We ran PBEsol ΔSCF on r2SCAN+rVV10 geometries on a Cl atom (in Cl5W; bonded to W, and to Al of the surface; Cl-W 2.87 Å, Cl-surface Al 2.23 Å) of reacted WCl6 (split into Cl5OW (with O from the slab, on Al) and Cl (on Al)) on bare (0001) surface of α-Al2O3 (surface coverage 0.73 nm⁻²) (remark: its lab check passed, but had no case like this; other products may be lower) and found that its core-level Cl 2p3/2 binding energy (from the vacuum level of the adsorbate-free surface, calibrated to one measured line) is 203.85 eV.
We ran HSE06 hybrid DFT on the H-decorated V_O near the interface of SiO2 on relaxed (unstrained) Si0.25Ge0.75(001) (a-SiO2 side of interface 1, d = 0.0 Å) (remark: one site in one model; not checked against measurements) and found that its passivation reaction energy (negative if exothermic) exchanging atoms with H2 molecules (Fermi level at mid-gap of Si0.25Ge0.75) is 0.93 eV.
We ran TASK on r2SCAN geometries on In2O3:Bi (Ia-3, 6.25% of In sites, [Bi] = 1.9×10²¹ cm⁻³) (periodically repeated neutral dopants, site with 6 O neighbors and point symmetry -3, r2SCAN lattice constants of the pristine host, no SOC) (remark: not checked against measurements; another form is close in energy, and other methods may prefer it; the conduction band edge is ill-defined) and found that its shift on doping of the lowest level into which the conduction band edge splits is -1.958 eV, its spectral weight of the lowest level into which the conduction band edge splits is 33 %, its shift on doping of the second-lowest level into which the conduction band edge splits is 0.634 eV and its spectral weight of the second-lowest level into which the conduction band edge splits is 64 %.
When the removal of one surface atom as CS2(g) on initially bare 4H-SiC(11-20), after adsorbing 14.9 S per nm² (1.07 nm² cell) is calculated with HSE06//r2SCAN+rVV10 (remark: not checked against measurements; a rebuilt layer, which a real surface needn't reach; an upper bound), the removal energy (at the easiest site found, with any ligands taken from the surface) is 3.14 eV.
We ran HSE06 on r2SCAN+rVV10 geometries on rock salt GaN with Mg on 25% of the cation sites and Sn on 25% of the cation sites (stress-free, one quasi-random Ga24Mg12Sn12N48 cell) (remark: not checked against measurements) and found that its highest filled level relative to the wurtzite phase's (aligned at the anions) is -0.31 eV and its lowest empty level relative to the wurtzite phase's (aligned at the anions) is 0.45 eV.
When an ordered monolayer of the alcohol C10H5F17O (R-OH → RO* + H*, R = 1H,1H,2H,2H-perfluorodecyl, H* on a surface anion) on bare rutile TiO2(110) is calculated with BEEF-vdW on rev-vdW-DF2 geometries (remark: this kind of calculation missed its lab check; sensitive to the slab's thickness; at one density or more, protons moved, so the layer isn't quite the equation's product), the packing density with the lowest energy per molecule (out of 2.09, 2.61 and 3.49) is 3.49 molecules/nm².
When gaseous SOF (name: fluorooxosulfur) is calculated with binary-encounter-Bethe (BEB) theory on G0W0 levels//ωB97X-D3(BJ) (remark: not checked against measurements), the electron energy at the peak of the ionization cross section is 96 eV.
We ran r2SCAN meta-GGA on TiSi in Pnma (FeB-type structure, axes b < c < a) and found that its Bader charge of Ti (on the site beside 7 Si) is 1.22 e and its Bader charge of Si (on the site beside 2 Si and 7 Ti) is -1.22 e.